Q: What does r2SCAN+rVV10 give for an isolated slab with 6 metal-atom layers built from bulk P21/c HfO₂ in the (-111) orientation (2 H₂O adsorbed on each surface per 44 Å² cell) (remark: not checked against measurements)?
A: The surface stress along the cell's 6.69 Å edge (positive if tensile) is 1.80 N/m, the surface stress perpendicular to the cell's 6.69 Å edge (positive if tensile) is 2.11 N/m and the magnitude of the shear surface stress along the cell's 6.69 Å edge is 0.68 N/m.